DFT results

1. CNH$_6$F (R3m), 2D form, 3L: HSEsol calculated E$_{gap}$ 2.26 eV
2. HfTaC2 (Cm), N substituting for C (site 1 of 6), 8.33% N: PBEsol density of states within about 0.4 eV of the Fermi energy 0.267 states/eV per atom